Q: What does r2SCAN give for the La-Ag-Al compound La2Ag7Al3 (space group P2/m)?
A: The electrons per atom (filled shells, Al 3p) is 2.6 and the band centre from the Fermi level (filled shells, Al 3p) is -2.84 eV.